amorphous indium zinc oxide with an atomic In:Zn ratio of 1:2, Zn atom (bonded to 4 O at 1.92 to 2.10 Å), no defects, quench #7
functional: HSE06 on r2SCAN geometries
remark: such values missed their lab check; a learned potential made the glass; the sign means little, as η is near 1
zinc-67 quadrupolar coupling C_Q: -19.8 MHz